Simulation summary

Compound; System; Theory; Remark; Result
reaction Si(OCH3)4(g) + SiH4(g) → CH3OSi(OCH3)(SiH3)OCH3(g) + CH3OH(g); -; r²SCAN-D4//ωB97X-D3(BJ); not checked against measurements; heat of reaction ΔH at 298 K 134.3 kJ mol⁻¹
the gas-phase reaction Ru(chd)(CO)2 + Si(OH)2(OSiH3)2 → RuH(OSi(OH)(OSiH3)2)(chd)(CO)2; "second reactant: a molecular model of a geminal silanol; surface modeled: silica; chd: 1,3-cyclohexadiene"; r²SCAN-D4//ωB97X-D3(BJ) (ωB97X-V for some structures); "not checked against measurements; the new group bends back onto the metal, which a surface may not allow"; heat of reaction ΔH at 298 K -46.9 kJ mol⁻¹
gas-phase reaction Al(C2H5)2(dmap) → Al(CH3N(CH2)CH2CH(CH3)O)(C2H5) + C2H6; dmap: 1-dimethylamino-2-propoxide; r²SCAN-D4//PBE0-D3(BJ); not checked against measurements; ΔH_rxn at 298 K 92.7 kJ mol⁻¹
gas-phase reaction As(OiPr)3 → As(OH)(OiPr)2 + propene; -; r²SCAN-D4//PBE0-D3(BJ); not checked against measurements; heat of reaction at 298 K (ΔH, negative if exothermic) 64.4 kJ mol⁻¹